Compound  Space group  Method  Result
tetragonal CoPd9Pt2  P4/mmm  r²SCAN  mean Bader charge (Co) 0.61 e; mean Bader charge (Pd) -0.02 e; mean Bader charge (Pt) -0.23 e
RaCdP2O7  P-1  r²SCAN  mean Bader charge (Ra) 1.74 e; mean Bader charge (Cd) 1.44 e; mean Bader charge (P) 3.86 e; mean Bader charge (O) -1.56 e
orthorhombic MnNiPdPt  Pmmm  r²SCAN  mean Bader charge (Mn) 0.97 e; mean Bader charge (Ni) 0.20 e; mean Bader charge (Pd) -0.37 e; mean Bader charge (Pt) -0.80 e
CaScSb  I4/mmm  r²SCAN+rVV10  mean Bader charge (Ca) 1.36 e; mean Bader charge (Sc) 0.80 e; mean Bader charge (Sb) -2.16 e
orthorhombic Zn3Sn2O7  Cmc2_1  r²SCAN  mean Bader charge (Zn) 1.33 e; mean Bader charge (Sn) 2.58 e; mean Bader charge (O) -1.31 e
monoclinic ScHf2Zr3N6  C2/m  r²SCAN  mean Bader charge (Sc) 1.78 e; mean Bader charge (Hf) 2.15 e; mean Bader charge (Zr) 1.93 e; mean Bader charge (N) -1.98 e
monoclinic Fe8Co2Si  C2/m  r²SCAN  mean Bader charge (Fe) 0.08 e; mean Bader charge (Co) -0.17 e; mean Bader charge (Si) -0.26 e
tetragonal Y2Pt3AuSn4  P-4m2  r²SCAN  mean Bader charge (Y) 1.79 e; mean Bader charge (Pt) -1.49 e; mean Bader charge (Au) -0.93 e; mean Bader charge (Sn) 0.45 e
monoclinic Ba2Ag2Sn  C2/c  r²SCAN  mean Bader charge (Ba) 1.19 e; mean Bader charge (Ag) -0.65 e; mean Bader charge (Sn) -1.07 e
cubic TiCoRuGa  F-43m  r²SCAN  mean Bader charge (Ti) 1.43 e; mean Bader charge (Co) -0.54 e; mean Bader charge (Ru) -1.10 e; mean Bader charge (Ga) 0.21 e
orthorhombic SrMg7Ag5  Imm2  r²SCAN  mean Bader charge (Sr) 1.29 e; mean Bader charge (Mg) 1.18 e; mean Bader charge (Ag) -1.89 e
monoclinic Ce2Pt4Si2P  Cm  r²SCAN  mean Bader charge (Ce) 1.69 e; mean Bader charge (Pt) -1.11 e; mean Bader charge (Si) 0.70 e; mean Bader charge (P) -0.33 e
orthorhombic SrAuSn  Pnma  r²SCAN  mean Bader charge (Sr) 1.40 e; mean Bader charge (Au) -1.13 e; mean Bader charge (Sn) -0.27 e
monoclinic Ca2InGa2  C2/m  r²SCAN  mean Bader charge (Ca) 1.35 e; mean Bader charge (In) -0.57 e; mean Bader charge (Ga) -1.06 e
orthorhombic La4Ni2Ag  Cmcm  r²SCAN  mean Bader charge (La) 1.07 e; mean Bader charge (Ni) -1.45 e; mean Bader charge (Ag) -1.37 e
hexagonal Ho(OH)3  -  r²SCAN  mean Bader charge (Ho) 2.27 e; mean Bader charge (O) -1.30 e; mean Bader charge (H) 0.55 e
PrFe4Sb12  Im-3  r²SCAN  mean Bader charge (Pr) 1.51 e; mean Bader charge (Fe) -0.04 e; mean Bader charge (Sb) -0.11 e
rhombohedral PtRhTe3  R-3m  r²SCAN+rVV10  mean Bader charge (Pt) -0.38 e; mean Bader charge (Rh) -0.22 e; mean Bader charge (Te) 0.20 e
orthorhombic BaCaPdSi3  Fmmm  r²SCAN  mean Bader charge (Ba) 1.22 e; mean Bader charge (Ca) 1.46 e; mean Bader charge (Pd) -1.14 e; mean Bader charge (Si) -0.51 e
Sc3Ag2Sn4  C2/m  r²SCAN  mean Bader charge (Sc) 1.49 e; mean Bader charge (Ag) -0.56 e; mean Bader charge (Sn) -0.84 e
monoclinic Na2MgMn2O6  C2/m  r²SCAN+U  mean Bader charge (Na) 0.88 e; mean Bader charge (Mg) 1.74 e; mean Bader charge (Mn) 1.98 e; mean Bader charge (O) -1.24 e
CuZn2GaSe4  R3m  r²SCAN  mean Bader charge (Cu) 0.42 e; mean Bader charge (Zn) 0.82 e; mean Bader charge (Ga) 0.95 e; mean Bader charge (Se) -0.75 e
Ca3Pt2Zn3  Pnma  r²SCAN  mean Bader charge (Ca) 1.38 e; mean Bader charge (Pt) -1.70 e; mean Bader charge (Zn) -0.24 e
RhPt3B2  C2/m  r²SCAN  mean Bader charge (Rh) -0.08 e; mean Bader charge (Pt) -0.26 e; mean Bader charge (B) 0.43 e